## Al2O3/SiO2 on Si(001), Al atom (bonded to 5 O at 1.73 to 2.13 Å; 0.2 Å into the amorphous SiO2 from the SiO2/Al2O3 interface nearest the channel's lower face) in a stack
PBEsol ΔSCF on HSE06 geometries results
remark: atoms' shifts narrowly missed their lab check; one small model of the interface; the frozen core made Al's shifts 12% off in test molecules; includes this model's interface dipole
Al 2p chemical shift from the average binding energy in the bulk-like region of the amorphous Al2O3: 0.06 eV
initial-state Al 2p core-level shift with respect to the average line position inside the a-Al2O3: 0.11 eV
final-state term of ΔEB(Al 2p) relative to the mean line inside the a-Al2O3: -0.05 eV

## SiC* on Si-terminated PtSi(011) (setting with b < a < c)
rev-vdW-DF2 results
q_ads (Bader): -0.65 e
Δφ on adsorption at 1.58 nm² per adsorbate: -0.09 eV
maximum harmonic vibrational wavenumber of the adsorbate: 770 1/cm

## atomic H adsorbed on Mo(110) precovered with 1.1 PhEt per nm², 1.75 nm² cell, PhEt: ethylbenzene
RPBE//rev-vdW-DF2 results
remark: the same calculation in rev-vdW-DF2 missed its lab check on clean surfaces
E_f [reference species: H2(g)]: -0.59 eV

## bare Ru(0001) surface, C atom (bonded to 2 H, C and S) of intact adsorbed BuSH, coverage = 0.99/nm2
PBEsol ΔSCF on r2SCAN+rVV10 geometries results
remark: not checked against measurements; at best metastable, as a reacted form is lower
core-level C 1s binding-energy shift (relative to C bonded to 2 H, C and S in gaseous BuSH, after adding the adsorbate-free surface's work function): -1.25 eV

## H-terminated Ge(110) (one H per surface Ge atom), etch step (*Ge)(*GeH)2GeH + HF(g) → (*Ge)(*GeH)2GeF + H2(g) (HF replacing H), computational cell spanning 1.36 nm² in the surface plane
rev-vdW-DF2//r2SCAN+rVV10 results
remark: r2SCAN+rVV10 missed its lab check on barriers
ΔE‡ relative to the adsorbed reactants: 1.28 eV
transition state energy ETS referenced to the free reactants: 1.14 eV
energy barrier for the back reaction from the adsorbed product complex: 1.64 eV

## dissociation of adsorbed TaI5 into TaI4* and I* on Al-terminated Al3Ta(110)
optB88-vdW//rev-vdW-DF2 results
remark: the same calculation in rev-vdW-DF2 missed its lab check
forward activation barrier from the adsorbed reactant: 0.17 eV
transition-state level on the energy profile, with the gas-phase reactant as zero: -2.49 eV

## Ba2Pd5Ge4 [Cmce], geometry optimized at the r²SCAN level, axis convention c < a < b
LAK + Boltzmann transport with a constant mean free path results
remark: not checked against measurements
transverse orbital magnetoresistance Δρ/ρ at Bλ = 100 T nm (averaged over three axes): 3.9 %
transverse orbital magnetoresistance Δρ/ρ at Bλ = 1000 T nm (averaged over three axes): 72 %
orbital Δρ/ρ (B ∥ I, three-axis average, Bℓ = 100 T nm): 1.5 %
orbital Δρ/ρ (B ∥ I, three-axis average, Bℓ = 1000 T nm): 20 %

## CuAl2 [I4/mcm], off-center substitutional Hf at the Cu site
PBEsol results
remark: not checked against measurements; a host atom left its site as it relaxed; may depend on the cell's size
ΔEf relative to the most stable Hf site (Cu-rich limit set by E_f = 0 for a native defect): 2.69 eV
ΔEf relative to the most stable Hf site (Al-rich limit set by E_f = 0 for a native defect): 1.36 eV
formation energy relative to the most stable Hf site, at the midpoint of the chemical potential range: 2.02 eV

## reaction tmeda* → CH3N(CH3)CH2CHN(CH3)CH3* + H* on Al/Ni-terminated NiAl(110), tmeda: tetramethylethylenediamine
harmonic transition-state theory on r2SCAN+rVV10//rev-vdW-DF2 results
remark: the same calculation in rev-vdW-DF2 missed its lab check on barriers
log10 of the rate constant of the forward reaction in s⁻¹ at 200 °C: 2.6
log10 of the rate constant of the forward reaction in s⁻¹ at 300 °C: 4.5
log10 of the rate constant of the forward reaction in s⁻¹ at 400 °C: 5.8
base-10 logarithm of the per-site reverse rate constant in s⁻¹ at 300 °C and unit coverages: 4.2
log10 of the probability of reaction per surface impingement from the gas at 300 °C: -1.5

## OH adsorbed on amorphous Al2O3 with 7.2 OH per nm², 0.90 intact molecules per nm²
r2SCAN+rVV10 results
remark: one small patch, and a learned potential made the glass; the surface is metastable, as it has a lower form; at best metastable, as a reacted form is lower in r2SCAN+rVV10
adsorbate net charge from Bader analysis: -0.34 e
E_vac(after adsorption) − E_vac(before adsorption): -0.01 eV
unsigned net spin moment of the adsorbate by Hirshfeld population analysis: 0.59 Bohr magnetons

## acetic acid adsorbed on amorphous InGaZnO4 with 6.9 OH per nm², 0.86 intact molecules per nm²
HSE06-D3//r2SCAN+rVV10 results
remark: not checked against measurements; one small patch, and a learned potential made the glass; the surface is metastable, as it has a lower form
ΔE_ads (negative means binding): -1.24 eV

## gaseous Co(acac)(CO)2, acac: acetylacetonato
ωB97M-V//PBE0-D3(BJ) results
remark: a ground state's spin is unsure
ground-state spin multiplicity: 3

## bare TiSi2 (001) substrate (C54 phase), surface Ti atom (bonded to 8 Si, and to C of the adsorbate; level with the adsorbate-free surface's top heavy atom) beside reacted SiMe3Cl (split into C3H9Si (on Si and Ti) and Cl (on Ti)), coverage = 0.64/nm2
r2SCAN on r2SCAN+rVV10 geometries results
remark: the thin slab distorts; the surface is metastable, as it has a lower form; other products may be lower
Ti Bader charge (ground state): 1.27 e
net Bader charge of the core-ionized titanium atom, core-hole charge included: 0.87 e

## O on As's site with added H near the interface of Al2O3 on As-terminated In0.5Ga0.5As(001), 4.4 Å into the In0.5Ga0.5As from interface 1, the upper As-terminated (001) face of In0.5Ga0.5As against Al2O3
HISS results
remark: one site in one model; includes a wider rearrangement of the stack; not checked against measurements
binding energy with respect to free atomic hydrogen for a Fermi level at the In0.5Ga0.5As conduction-band edge (positive means favourable): 2.57 eV

## gas-phase reaction Ru(dmbd)(CO)2 + Si(OH)(NH2)3 → RuH(OSi(NH2)3)(dmbd)(CO)2, second reactant: a molecular model of a silanol on nitride; surface modeled: silicon nitride; dmbd: 2,3-dimethylbutadiene
r2SCAN-D4//ωB97X-D3(BJ) results
remark: not checked against measurements; part of the path wasn't followed, so the barrier may be higher
activation enthalpy at 298 K relative to the separated reactants on the singlet surface: 71.6 kJ mol⁻¹

## gas-phase ligand-exchange intermediate (reactants SiBr4 + AlH(CH3)2, products SiHBr3 + Al(CH3)2Br), 2S+1 = 1, both reactant-side and product-side bonds present
ωB97M-V//ωB97X-D3(BJ) results
remark: not checked against measurements
ΔH(298 K) relative to separated reactants: -9.2 kJ mol⁻¹

## clean copper (100) surface, ordered monolayer of the amine C4H11N (R-NH2 → RNH2*, R = butyl), packing density 4.51 molecules/nm², 2 per supercell
optB88-vdW on rev-vdW-DF2 geometries results
remark: this kind of calculation missed its lab check; such changes were mostly too negative; noisy by about 0.05 eV; not every molecule is bonded to the surface
ΔΦ: -1.76 eV

## a-Ga2O3, O atom (neighbours Ga at 1.86 Å (which has 4 O), Ga at 1.88 Å (4 O), Ga at 1.94 Å (6 O)), defect-free, melt-quenched sample 2, broadened by 1 eV, energy scale aligned to the experimental peak of ZnO
r2SCAN with a full core hole results
remark: such values missed their lab check; a learned potential made the glass
E_onset (O K-edge, σ = 0.25 Mb): 533.07 eV
normalized first moment of the O K-edge XAS spectrum over 528–548 eV: 538.88 eV
O K-edge NEXAFS peak position (1st of 4): 535.5 eV
O K-edge absorption peak energy (2nd of 4 peaks): 538.5 eV
energy of the 3rd of 4 absorption maxima at the oxygen K edge: 545.3 eV
energy position of peak 4 of 4 in the O K-edge X-ray absorption near-edge structure: 547.1 eV

## hydroxylated wurtzite ZnO(0001), with 5.6 bridging OH per nm², tetrakis(dimethylamido)hafnium adsorbed, 1.08 nm² cell
optB88-vdW//r2SCAN+rVV10 results
remark: not checked against measurements; includes a rearrangement of the surface; the polar slab has an unscreened field
molecular adsorption energy, E(surface + molecule) − E(surface) − E(molecule): -3.28 eV

## near-interface O vacancy in SiO2/4H-SiC(11-20), site in the amorphous SiO2 film, 0.6 Å off interface 1, CN = 2 (Si)
HSE06 results
remark: one site in one model
integrated spin density in charge state 0: 0.00 Bohr magnetons
d(Si–Si), shortest across the vacancy in the 0 charge state: 2.43 Å

## WC [P-6m2], Mn diffusing by the vacancy mechanism, substituting for C, as a complex with a vacant C site
r²SCAN results
remark: this method missed its lab check
extrinsic diffusion activation energy (fixed vacancy concentration): 3.33 eV

## aqueous conversion of [WO2(C2H4NO2)(OH)(H2O)] (distorted octahedral, singlet, ligand bound by 1 O on N and 1 carbonyl O, protonated at amide N) to [WO2(C2H4NO2)(OH)] (trigonal bipyramidal, singlet, ligand bound by 1 O on N and 1 carbonyl O, protonated at amide N), balanced by liquid water; ligand, in any protonation state: acetohydroxamate
r2SCAN-D4/SMD//B3LYP-D4 with no outer waters results
remark: not checked against measurements
ΔG° at 25 °C: 10.4 kJ mol⁻¹

## gas-phase EI fragmentation pathway CF3OCF3 + e⁻ → CF3OCF2 + F⁺ + 2e⁻, parent molecule: bis(trifluoromethyl) ether
B2GP-PLYP-D3(BJ)//ωB97X-D3(BJ) results
remark: this method's mean absolute error is over its lab check's limit
thermochemical threshold Eth(0 K): 22.63 eV

## amorphous oxide with a metal composition of In:Ga:Zn = 1:2:1, O atom (bonded to 2 Ga and 1 Zn; 3.02 Å from the defect) at an O vacancy (charge 0; the missing O was bonded to 1 In, 2 Ga and 1 Zn; nearest metals In at 1.4 Å, Ga at 1.8 Å, Zn at 2.5 Å, Ga at 2.5 Å and Ga at 3.5 Å)
r²SCAN results
remark: not checked against measurements; a learned potential made the glass; with the core hole its sign may differ
initial-state O 1s core-level shift (CLS) from the mean O binding energy in the defect-free film: 0.20 eV
initial-state O 1s core-level binding energy shift relative to the same atom in the defect-free structure: 0.13 eV

## gaseous IrO4, name: iridium tetroxide
r2SCAN-D4//ωB97X-D3(BJ) results
remark: not checked against measurements; the double hybrid and the other functionals disagree
IE_v: 9.93 eV

## gas-phase dissociation CF3C≡CH⁻ → CF2CCH⁻ + F, parent molecule: 3,3,3-trifluoropropyne
ωB97M-V//ωB97X-D3(BJ) results
remark: not checked against measurements; the ion is at best metastable
0 K dissociation energy: 3.66 eV

## N2O on bare θ-TaN(0001) with an Ta outermost layer, 1.12 intact molecules per nm²
r2SCAN+rVV10 results
remark: the surface is metastable, as it has a lower form; at best metastable, as a reacted form is lower in r2SCAN+rVV10
adsorbate net charge from Bader analysis: -1.99 e
change in work function on adsorption (ΔΦ): 0.07 eV

## perovskite SrTiO3 with 3 Sn for Ti in 8 formula units, one quasi-random cell, stress-free, space group P1, pseudocubic axes a ≤ b ≤ c, single domain at 0 K and fixed strain
PBEsol results
remark: the same calculation in r2SCAN+rVV10 missed its lab check; a very soft mode makes the permittivity uncertain along one axis; functionals disagree over twofold along one direction; functionals disagree on how polar it is; the cell is polar, so this may be a frozen ferroelectric's response; omits the quantum motion that keeps real SrTiO3 non-polar
min. principal dielectric constant (static): 45.6
principal static dielectric constant ε2 (ε1 ≤ ε2 ≤ ε3): 79.4
maximum principal static relative permittivity: 97.0

## an isolated pair of neutral He and Ca atoms, lowest electronic state found, relative to the separate atoms
scalar-relativistic r2SCAN results
remark: not checked against measurements
potential energy of interaction with the atoms 0.6 Å apart: 81.58 eV
potential energy of interaction with the atoms 0.7 Å apart: 53.27 eV
potential energy of interaction with the atoms 0.8 Å apart: 36.65 eV
potential energy of interaction with the atoms 0.9 Å apart: 25.76 eV
potential energy of interaction with the atoms 1 Å apart: 18.11 eV
potential energy of interaction with the atoms 1.1 Å apart: 12.63 eV

## the gas-phase reaction Pb(NMe2)2 → PbH(NMe2) + MeN=CH2
ωB97M-V//PBE0-D3(BJ) results
remark: not checked against measurements
one-step activation enthalpy at 298 K: 126.4 kJ mol⁻¹
Δ‡G (one step, 298 K, 1 bar): 125 kJ mol⁻¹
Δ‡G (one step, 500 K, 1 bar): 125 kJ mol⁻¹
Δ‡G (one step, 700 K, 1 bar): 124 kJ mol⁻¹

## heavily Se-doped GaN (P6₃mc) at a doping level of 9.2×10²⁰ cm⁻³ (2.08% of N replaced), neutral dopants on a regular lattice, r2SCAN cell of the dopant-free crystal, SOC off
LAK on r2SCAN geometries results
remark: not checked against measurements
band velocity at the Fermi surface normalized to the undoped band's (corrected for the dopant array's band folding): 0.99
spectral weight of the unfolded band at the Fermi surface: 95 %
Se character of the band at the Fermi surface: 0.6 %
fraction of the band on the replaced host atom prior to doping, at the Fermi surface: 1.3 %

## Ge_In with added H near the a-HfO2/a-In2O3 interface, within non-crystalline In2O3, 3.1 Å from interface no. 1
r²SCAN results
remark: one site in one model; not checked against measurements
energy required to remove the H atom to a free neutral atom at fixed defect charge +2: 4.71 eV